r2SCAN+D3(BJ) predicts that trigonal ordered In0.25Ga0.75S (#156) (remark: doubtful: it includes the strain energy of another functional's geometry) has a formation energy per atom of -0.78 eV/atom.